When tetragonal Ru$_2$Ti$_3$ (I4/mmm, #139) is calculated with r2SCAN, the lowest zone-centre optic mode frequency (negative when imaginary) is 137.6 cm⁻¹.
We ran PBE on TaMo (P4/nmm) (4 + 4 superlattice) and found that its volume per atom is 17.0 Å3/atom.